Computed values

HSE run on Zn2CdS2Se in R3m, (11-20) surface plane, d_slab = 3.9 Å finished: ionization energy = 6.8 eV
vdW-DF2 run on Ga2In2Se3Te, neutral Se monovacancy (site 2 of 3) in a sheet, 32-site supercell (remark: doubtful) finished: ionization energy = 5.8 eV
TASK run on TlLiCl4 in C2/m, 2D slab, 3L finished: ionization energy = 8.7 eV
r²SCAN run on Mg2CdZnO4 in Cm, (010) surface, 6.7 Å film finished: ionization energy = 5.8 eV
GGA-PBEsol run on VNICl3, S on the Cl site (site 3 of 3) in a sheet, 8.33% S doping (remark: doubtful) finished: ionization energy = 6.4 eV
r²SCAN run on PtSn2VS8 in Cm, 2D slab, 2L finished: ionization energy = 6.3 eV
GGA-PBEsol run on InSbO3 in R3m, (11-20) surface plane, d_slab = 5.9 Å (remark: doubtful: the cells may differ in a second way, such as a distortion that only some of them made, so their differences needn't come from the stated change) finished: ionization energy = 6.6 eV
GGA-PBEsol run on Ga2NAs in R3m, (11-20) surface plane, d_slab = 5.4 Å finished: ionization energy = 4.9 eV
GGA-PBEsol run on AlGa4PSb4 in R3m, (11-20) surface plane, d_slab = 4.2 Å finished: ionization energy = 5.0 eV
rVV10 run on Sn3Zr2S7Se3 in Cm, 2D slab, number of layers: 1 finished: ionization energy = 6.4 eV
N12-SX run on CoTeBr in C2/m, sheet, 3 layers finished: ionization energy = 5.4 eV
GGA-PBEsol run on antiferroelectric NaCN, (001) surface plane, d_slab = 14.6 Å finished: ionization energy = 7.0 eV
LDA run on CaSiN2 in I-42d, (110) surface plane, d_slab = 7.4 Å finished: ionization energy = 4.4 eV
rev-vdW-DF2 run on rhombohedral CrCl3 in R-3, sheet, 2 layers finished: ionization energy = 6.7 eV
HSE run on RuCa2H6 in Fm-3m, (111) surface plane, d_slab = 12.3 Å finished: ionization energy = 4.8 eV
mBEEF run on AuRb2Cl in R-3m, (10-10) surface plane, d_slab = 6.8 Å finished: ionization energy = 4.5 eV